1. Ac<sub>4</sub>N<sub>2</sub>O<sub>3</sub> [C2/m, #12]: DFT-PBEsol total (electronic + ionic) dielectric constant 30.2